{"formula": "K7LiSi8", "sg": "Pa-3", "xc": "r2SCAN meta-GGA", "shear modulus [GPa]": 10.1, "elastic modulus [GPa]": 25.8, "negative ratio of transverse to axial strain": 0.28, "mass per unit volume [g/cc]": 1.72, "incompressibility K [GPa]": 19.3, "universal anisotropy index (5G_V/GR + KV/KR − 6)": 0.03}
{"formula": "Sr2IrAuC", "sg": "P4/mmm", "xc": "r2SCAN meta-GGA", "shear modulus [GPa]": 36.5, "elastic modulus [GPa]": 94.1, "negative ratio of transverse to axial strain": 0.29, "mass per unit volume [g/cc]": 8.29, "incompressibility K [GPa]": 65.7, "universal anisotropy index (5G_V/GR + KV/KR − 6)": 4.7}
{"formula": "Ca3Pd4Si2", "sg": "C2/m", "xc": "r2SCAN meta-GGA", "shear modulus [GPa]": 26.4, "elastic modulus [GPa]": 71.4, "negative ratio of transverse to axial strain": 0.35, "mass per unit volume [g/cc]": 5.48, "incompressibility K [GPa]": 77.1, "universal anisotropy index (5G_V/GR + KV/KR − 6)": 1.1}
{"formula": "Y166", "sg": "P6/mmm", "xc": "r2SCAN meta-GGA", "shear modulus [GPa]": 47.4, "elastic modulus [GPa]": 112, "negative ratio of transverse to axial strain": 0.18, "mass per unit volume [g/cc]": 7.35, "incompressibility K [GPa]": 57.1, "universal anisotropy index (5G_V/GR + KV/KR − 6)": 0.07}
{"formula": "SrIrO4", "sg": "Cmc2_1", "xc": "r2SCAN meta-GGA", "shear modulus [GPa]": 46.5, "elastic modulus [GPa]": 123, "negative ratio of transverse to axial strain": 0.32, "mass per unit volume [g/cc]": 7.19, "incompressibility K [GPa]": 101, "universal anisotropy index (5G_V/GR + KV/KR − 6)": 3.2}
{"formula": "K3Ta2AsS11", "sg": "Cc", "xc": "r2SCAN meta-GGA", "shear modulus [GPa]": 10.3, "elastic modulus [GPa]": 25.8, "negative ratio of transverse to axial strain": 0.25, "mass per unit volume [g/cc]": 3.47, "incompressibility K [GPa]": 16.4, "universal anisotropy index (5G_V/GR + KV/KR − 6)": 0.54}
{"formula": "W5Cr", "sg": "Cmmm", "xc": "r2SCAN meta-GGA", "shear modulus [GPa]": 153, "elastic modulus [GPa]": 395, "negative ratio of transverse to axial strain": 0.29, "mass per unit volume [g/cc]": 17.6, "incompressibility K [GPa]": 309, "universal anisotropy index (5G_V/GR + KV/KR − 6)": 0.04}
{"formula": "BaYCuCoO5", "sg": "P4/nmm", "xc": "r2SCAN+U", "shear modulus [GPa]": 67.0, "elastic modulus [GPa]": 173, "negative ratio of transverse to axial strain": 0.29, "mass per unit volume [g/cc]": 6.29, "incompressibility K [GPa]": 129, "universal anisotropy index (5G_V/GR + KV/KR − 6)": 1.0}
{"formula": "BaGa2Se2S2", "sg": "Cccm", "xc": "r2SCAN+rVV10", "shear modulus [GPa]": 18.5, "elastic modulus [GPa]": 47.1, "negative ratio of transverse to axial strain": 0.27, "mass per unit volume [g/cc]": 4.37, "incompressibility K [GPa]": 33.2, "universal anisotropy index (5G_V/GR + KV/KR − 6)": 0.78}
{"formula": "Y2IrSn", "sg": "P2_1/m", "xc": "r2SCAN meta-GGA", "shear modulus [GPa]": 35.1, "elastic modulus [GPa]": 91.6, "negative ratio of transverse to axial strain": 0.31, "mass per unit volume [g/cc]": 8.12, "incompressibility K [GPa]": 77.5, "universal anisotropy index (5G_V/GR + KV/KR − 6)": 0.83}
{"formula": "Ir2ZnAl", "sg": "P4/mmm", "xc": "r2SCAN meta-GGA", "shear modulus [GPa]": 124, "elastic modulus [GPa]": 318, "negative ratio of transverse to axial strain": 0.28, "mass per unit volume [g/cc]": 14.7, "incompressibility K [GPa]": 243, "universal anisotropy index (5G_V/GR + KV/KR − 6)": 0.09}
{"formula": "Sc4Ni3Ga", "sg": "R-3m", "xc": "r2SCAN meta-GGA", "shear modulus [GPa]": 49.4, "elastic modulus [GPa]": 129, "negative ratio of transverse to axial strain": 0.30, "mass per unit volume [g/cc]": 5.40, "incompressibility K [GPa]": 109, "universal anisotropy index (5G_V/GR + KV/KR − 6)": 0.06}